Calculated properties

- Si, tellurium-vacancy complex, net spin 1 μB at charge -1 and 0 μB at charge -2: r²SCAN (remark: it has rearranged away from the named sites) mass-weighted displacement ΔQ between the charge states (-1/-2) 8.60 amu^½ Å, largest displacement of an atom between the charge states (-1/-2) 0.70 Å
- F-terminated α-cristobalite SiO2(101) (4.9 F/nm²), Zr atom (bonded to 4 Cl, and to F of the surface) of intact adsorbed ZrCl4, coverage 0.61 per nm²: r2SCAN+rVV10 shortest bond length Zr-Cl 2.32 Å, longest bond length Zr-Cl 2.36 Å, bond length Zr-F (to the surface) 2.58 Å, height above the adsorbate-free surface's top heavy atom 2.2 Å
- low-density non-crystalline InGaZnO4 (mass density 5.53 g/cm³), Ga atom (bonded to 4 O; 3.00 Å from the defect) at interstitial H (charge -1; as a hydroxyl; nearest metals Zn at 2.5 Å, Ga at 2.6 Å, In at 2.7 Å, Zn at 2.8 Å and Ga at 3.0 Å): r²SCAN (remark: such values missed their lab check; a learned potential made the glass; the structure isn't a minimum in HSE06; metals trap two of the electrons, and in HSE06 such forms are almost never as stable as charge +1; includes a lasting rearrangement of the glass) quadrupole coupling C_Q of ⁷¹Ga 16.5 MHz, field-gradient asymmetry η 0.30
- bare Cu(111), reaction Hf(NMe2)4 → C8H23HfN4* + H* (by C-H scission; Hf(NMe2)4 = tetrakis(dimethylamido)hafnium) at a full inhibitor layer of methanethiol (bound by MeSH → CH3S* + ½ H2; 6.1 per nm²), less one molecule per cell,, 1.48 nm² cell: optB88-vdW//r2SCAN+rVV10 (remark: not checked against measurements; the inhibitors move aside, over an unknown barrier) transition-state energy (relative to the separated reactants) 0.02 eV, activation barrier (from the adsorbed state) 0.66 eV
- bare monoclinic ZrO2(-111), surface Zr atom (bonded to 6 O, and to O of the adsorbate; 1.3 Å below the adsorbate-free surface's top heavy atom) beside intact adsorbed MeOH, coverage 0.75 per nm²: HSE06 ΔSCF on r2SCAN+rVV10 geometries (remark: its lab check passed, but had no case like this; less sure for a transition metal in a compound) core-level Zr 3d5/2 binding-energy shift (relative to the substrate's own line) 0.08 eV
- bare Mo(110) surface, dicarbonyl(methylcyclopentadienyl)(nitrosyl)molybdenum adsorbed on a full inhibitor layer of butanethiol (bound by BuSH → C4H9S* + ½ H2; 5.9 per nm²), 1.54 nm² cell: optB88-vdW//r2SCAN+rVV10 (remark: not checked against measurements) molecular adsorption energy (negative if bound) -0.59 eV
- gas-phase ion-pair formation e⁻ + GeMe3Cl → GeMe3⁺ + Cl⁻ + e⁻: B2GP-PLYP-D3(BJ)//ωB97X-D3(BJ) (remark: not checked against measurements) thermochemical threshold energy at 0 K 7.22 eV
- NH2/NH-terminated a-Si3N4 (4.3 NH2 nm⁻², 4.3 NH nm⁻²), etch step (*N)3Si(NH2) + HCl(g) → (*N)3SiCl + NH3(g) (HCl replacing NH2), at the Si that starts bonded to N at 1.72, N at 1.75, N at 1.77 and N at 1.77 Å, whose 1.72 Å bond breaks, 1.16 nm² cell: r2SCAN+rVV10 (remark: one patch of a glass that a learned potential made; one site of one small amorphous model; the saddle covers only a later part of the step; the surface is metastable, as it has a lower form) Si-Cl distance at the transition state (a bond that the reaction forms) 2.31 Å, N-H distance at the transition state (a bond that the reaction forms) 1.01 Å, Cl-H distance at the transition state (a bond that the reaction breaks) 2.61 Å, Si-N distance at the transition state (a bond that the reaction breaks) 2.60 Å
- monoclinic HfO2 in P2_1/c, ruthenium substitutional on hafnium, charge -3, spin 1/2, about C1 symmetry, nucleus: O with 3 Hf at 2.04 to 2.15 Å, 3.13 Å from the atom with the most spin: DD-PBE0 on HSE06 geometries (remark: this charge is never the stable one) isotropic ¹⁷O hyperfine coupling a -9.84 MHz, axial ¹⁷O hyperfine coupling b (A∥ = a + 2b) -2.25 MHz, quadrupole coupling eQVzz/h of ¹⁷O 0.95 MHz, net spin on the atom (in its Voronoi cell) 0.021 electrons
- bare Ru(0001) surface, reaction Ru(chd)(CO)3 → Ru(chd)(CO)3* (between the inhibitors; Ru(chd)(CO)3 = tricarbonyl(1,3-cyclohexadiene)ruthenium) at a full inhibitor layer of pyridine (bound by pyridine → pyridine*; 2.5 per nm²), 1.57 nm² cell, gas at 10 Pa: transition-state theory on r2SCAN+rVV10 (remark: not checked against measurements; from a constrained structure, not a true saddle; the inhibitors move aside, over an unknown barrier; the top may be a constrained point on the way into the layer; with estimated vibrations) Arrhenius activation energy of the reaction from the adsorbed state (250 °C) 1.02 eV, log10 of the prefactor of the reaction from the adsorbed state in s⁻¹ (250 °C) 10.6, log10 of the rate constant of the reaction from the adsorbed state in s⁻¹ (250 °C) 0.8, log10 of the reverse rate constant in s⁻¹ (250 °C) -17.6, log10 of the reaction probability per collision (250 °C) -11.4
- L10 CuAu, r2SCAN structure: HSE06 + Boltzmann transport with a constant mean free path (remark: not checked against measurements; the lattice has imaginary phonons at 295 K in one or more functionals) transverse orbital magnetoresistance Δρ/ρ (averaged over three axes, with field times mean free path at 100 T nm) 0.88 %, transverse orbital magnetoresistance Δρ/ρ (averaged over three axes, with field times mean free path at 1000 T nm) 21 %, longitudinal orbital magnetoresistance Δρ/ρ (averaged over three axes, with field times mean free path at 100 T nm) 0.11 %, longitudinal orbital magnetoresistance Δρ/ρ (averaged over three axes, with field times mean free path at 1000 T nm) 1.8 %
- polar orthorhombic Hf0.5Zr0.5O2 (space group 29) with a cation-site Si fraction of 6.25%, (001) film at -2% biaxial strain, one quasi-random Hf15Zr15Si2O64 cell: r2SCAN+rVV10 effective coordination number of Si 4.9, mean bond length of Si 1.739 Å, effective coordination number of Hf 6.5, mean bond length of Hf 2.108 Å, effective coordination number of Zr 6.6, mean bond length of Zr 2.122 Å
- elementary step MoO(NH3)Cl* → MoOCl* + NH3* on the Mo/N termination of β-Mo2N(001): optB88-vdW//rev-vdW-DF2 (remark: this method puts whole depositions too far uphill; the program warned about an electronic state) reaction energy (each species adsorbed separately) -0.22 eV
- α-Al2O3 in R-3c, interstitial Rh, net spin 0 μB at charge +3 and 1 μB at charge +2, in a metastable form at charge +3: DD-r2SCAN (remark: such values missed their lab check) relaxation energy (charge +3, from the geometry of charge +2) 1.71 eV, Huang Rhys factor (charge +3, from the geometry of charge +2) 21, effective phonon energy (charge +3, along the +3/+2 configuration coordinate) 75 meV, relaxation energy (charge +2, from the geometry of charge +3) 1.81 eV, Huang Rhys factor (charge +2, from the geometry of charge +3) 23, effective phonon energy (charge +2, along the +3/+2 configuration coordinate) 72 meV
- decomposition of surface-bound CH2CHCHCH2O to surface-bound CH2CHCHCHO and hydrogen adatom on Ir(211): r2SCAN+rVV10//rev-vdW-DF2 (remark: not checked against measurements) reaction energy (each species adsorbed separately) -0.84 eV
- gaseous SnOF, name: fluorooxotin: binary-encounter-Bethe (BEB) theory on Hartree-Fock orbitals with an ωB97M-V threshold (remark: not checked against measurements) electron-impact ionization rate coefficient (Maxwellian electrons, kT = 2 eV) 9e-17 m³/s, electron-impact ionization rate coefficient (Maxwellian electrons, kT = 3 eV) 8.3e-16 m³/s, electron-impact ionization rate coefficient (Maxwellian electrons, kT = 5 eV) 6e-15 m³/s, electron-impact ionization rate coefficient (Maxwellian electrons, kT = 10 eV) 3.4e-14 m³/s
- CpAl(N(CH3)2)(ads) → Al(N(CH3)2)(ads) + Cp(ads) on the Al/Rh-terminated (110) surface of RhAl: harmonic transition-state theory on r2SCAN+rVV10//rev-vdW-DF2 (remark: the same calculation in rev-vdW-DF2 missed its lab check on barriers; no saddle, and the path may rise further) log10 of the forward rate constant in s⁻¹ (200 °C) 13.0, log10 of the forward rate constant in s⁻¹ (300 °C) 13.1, log10 of the forward rate constant in s⁻¹ (400 °C) 13.1, log10 of the backward rate constant in s⁻¹ (300 °C, per site at unit coverages) 9.9